Task: estimate the DFT-LDA result for an atomically thin sheet of Janus SnSSe (P3m1, no. 156) (1-layer slab) (remark: doubtful).
Answer: VBM depth below vacuum 6.74 eV